BPSG oxide with atomic ratios B/Si = 3/14 and P/Si = 2/14 (simulation cell Si28B6P4O75), reaction P-O + HF → P-F + H-O of one molecule with one P-O bond, at one 1.56 Å bond picked as typical, with the attacked P bonded to 4 O, and the leaving O to 1 P and 1 Si at an angle of 151° to the bond, before the molecule comes by r²SCAN+rVV10 (remark: the glass is a bond-switching model) → net Bader charge of the phosphorus atom under attack 3.76 e, AIM charge on the departing oxygen atom -1.60 e
phosphosilicate glass with one P to eight Si (modelled as Si32P4O74), reaction P-O + H2O → P-OH + H-O of one molecule with one P-O bond, at one 1.58 Å bond picked for a low transition state and for a low product, with the attacked P bonded to 4 O, and the leaving O to 1 P and 1 Si at an angle of 147° to the bond, at the transition state by r²SCAN+rVV10 (remark: the glass is a bond-switching model; the highest of 2 saddles; the H passes by way of another atom; a higher saddle may lie on the way) → net Bader charge of the phosphorus atom under attack 3.72 e, AIM charge on the departing oxygen atom -1.59 e, net atomic charge of the molecule's O from Bader analysis -1.29 e, q_Bader(transferred H) 0.63 e